First-principles data

Task: estimate the HSE06+D3 result for AgNCO (No. 11) (at 4.5 gigapascals) (remark: doubtful).
Answer: hole mass (harmonic mean over directions) 1.431 m_e

Task: estimate the DFT-PBEsol result for LuScO3 (No. 160).
Answer: bulk modulus 167 GPa

Task: estimate the GLLB-SC result for Na2InBiI6 (No. 146) (biaxially strained by +0.5% in the (0001) plane).
Answer: electron effective mass 0.92 m_e

Q: What does DFT-PBEsol give for CaSb2RuO6 (No. 146) (uniaxial [0001] strain of -1.5%)?
A: The lattice constant a is 5.775 Å, the lattice constant c is 14.36 Å, the density is 5.776 g/cm³, the mean distance to the nearest neighbour is 2.046 Å, the shortest distance from Ca to its first shell of neighbours is 2.192 Å and the longest distance from Ca to its first shell of neighbours is 2.395 Å.

Task: estimate the sX-LDA result for LiVRhTl (No. 216).
Answer: computed smallest direct gap 0.661 eV

Q: What does DFT-HSE06 give for In2CF2 (P-3m1)?
A: The computed band gap is 0.4 eV.

Task: estimate the DFT-HSE06 result for CsCl3 (No. 166).
Answer: formation energy -1.0 eV/atom

Q: What does BEEF-vdW give for BeHgZn2S4 (R3m) (remark: without LO-TO splitting)?
A: The highest zone-center phonon is 582 cm-1.

Task: estimate the DFT-r2SCAN result for HfVO4 (No. 113) (same cell size and shape as HfNbO4).
Answer: mean distance to the nearest neighbour 1.943 Å and mean distance from the V site to its 6 nearest neighbours 2.011 Å

Task: estimate the DFT (LDA) result for ordered Zn4Al0.5Ga0.5 (No. 12) (biaxially strained by -1% in the (001) plane).
Answer: computed band gap 0.0 eV

Task: estimate the WC result for KPbTa2O6 (No. 225) (+2% [110] uniaxial strain, lateral dimensions fixed).
Answer: density of states within about 0.2 eV of the Fermi level 0.249 states/eV per atom

Q: What does PBEsol+DMFT give for MnCdAl2 (I4/mmm) (on the lattice of MnGaAl2)?
A: The largest lasting moment of a d shell in the paramagnet is 1.503 μB and the largest instantaneous moment of a d shell is 2.311 μB.